AuPCl$_4$ [P2$_1$/c] was studied in r2SCAN+rVV10, where its electron mass (at 2° from the normal to the ab plane) equals 0.53 m_e, its electron mass (along b) equals 1.5 m_e and its electron mass (at 2° from a) equals 3.6 m_e.

Within r2SCAN+rVV10, Ra$_4$CaSe$_5$ [R$\bar{3}$m] is found to have a volume of 36.5 Å³/atom.

WPt12In3 [P4/mmm] was studied in r2SCAN, where its mean Bader basin volume (W) equals 12.5 Å³, its mean Bader basin volume (Pt) equals 17.0 Å³ and its mean Bader basin volume (In) equals 12.9 Å³.

Mg$_3$Pd$_2$PtGa$_3$ [P$\bar{6}$2m] was studied in r2SCAN, where its electrons per atom (filled shells, Pd 4d) equals 9.5, its band centre from the Fermi level (filled shells, Pd 4d) equals -3.58 eV, its electrons per atom (filled shells, Pt 5d) equals 9.1, its band centre from the Fermi level (filled shells, Pt 5d) equals -4.08 eV, its electrons per atom (filled shells, Ga 4s) equals 1.4 and its band centre from the Fermi level (filled shells, Ga 4s) equals -6.61 eV.